DFT results

cuprite dicopper oxide, -1.2% biaxial strain parallel to (111)
functional: PET-OMAD-S (machine-learned potential)
strain energy: -0.576 meV atom⁻¹
average in-plane stress (tensile positive): 0.171 GPa

Li$_{6}$S$_{2}$HCl (space group C2)
functional: DFT (PBE)
calculated lowest direct bandgap: 3.937 eV

h-TiAl$_{2}$, +0.75% [001] uniaxial strain
functional: DFT (PBE)
maximum first-shell bond length around titanium: 3.005 Å
average strain perpendicular to the loading direction: -0.190 %

ordered Sc2S0.5Se0.5Te2 (space group C2/m, #12)
functional: PBE+D3(BJ)
ΔE$_{f}$: -1.39 eV atom⁻¹

half-Heusler ScAuSn (space group F-43m), +3% uniaxial strain along [001]
functional: RPBE
remark: without LO-TO splitting
top zone-centre optical mode: 190 cm^-1

Sn3C2 (space group Imm2)
functional: r2SCAN+rVV10
mean density of states in a window of roughly ±0.2 eV centred on E$_{F}$: 0.399 states/eV per atom

Sn$_{2}$SiGeO$_{8}$ (space group Cmmm), P = 2 GPa
functional: DFT (r2SCAN)
calculated band gap E$_{g}$: 2.26 eV

GaAl2P3 (space group Cmc21), Cmc21 order with 44% unlike pairs
functional: PBE+D3
remark: doubtful: it includes the strain energy of another functional's geometry
relative energy vs. Cm ordering: 0.157 meV atom⁻¹

AgAl (space group Pmmn), -1.2% biaxial strain parallel to (010)
functional: PET-MAD-S 1.6 (machine-learned potential)
strain energy: 1.940 meV atom⁻¹
average in-plane stress (tensile positive): -1.558 GPa

K$_{2}$TaNbO$_{6}$ (space group P4mm), +1% biaxial strain parallel to (001)
functional: DFT (r2SCAN)
remark: doubtful
electron effective mass: 0.44 mₑ

Ga$_{2}$AlBN$_{4}$ (space group Pm), -1% biaxial strain parallel to (001)
functional: HSE06@PBE
calculated lowest direct bandgap: 3.697 eV

ordered Sn$_{0.125}$Si$_{0.875}$C (space group P3m1), +6.75% [11$\bar{2}$0]/[0001] shear strain
functional: DFT (LDA)
directionally averaged hole effective mass (harmonic mean): 0.619 mₑ